First-principles data

compound, system, theory, remark, result
Na adatom on a free-standing 1H-TaS2 monolayer with a V_S2 column vacancy (top and bottom S of the same column missing), at its most stable site, rev-vdW-DF2, -, distance from the sheet's mid-plane 2.95 Å; Bader charge of Na 0.87 e; Hirshfeld moment of Na 0.03 μB; net spin moment 1.71 μB; shortest Na-S distance 3.06 Å; shortest Na-Ta distance 3.27 Å
single Ta atom on unsupported pristine trigonal-prismatic (1H) monolayer MoS2 at 2% equibiaxial tensile strain, in its adsorbed configuration, r²SCAN+rVV10, this method missed its lab check, distance from the sheet's mid-plane 2.22 Å
one Se atom on freestanding h-BN monolayer with a 4-atom nanopore (one N and its 3 nearest neighbours missing), in the landing configuration, r²SCAN+rVV10, bonds of the sheet break open, distance from the sheet's mid-plane 0.20 Å; Bader charge of Se 1.23 e; magnetic moment in the PAW sphere of Se 0.33 μB; shortest distance from the guest Se to the sheet's N 1.78 Å; largest displacement of an atom of the sheet 0.56 Å; net spin moment 0.00 μB